Simulation summary

- gaseous LaH(tBu)2, name: bis(tert-butyl)hydridolanthanum: ωB97X-D3(BJ) La-H distance (center to ligand) 2.185 Å, La-C distance (center to ligand) 2.461 Å, C-La-C angle 117 degrees, smallest C-La-H angle 115 degrees, largest C-La-H angle 120 degrees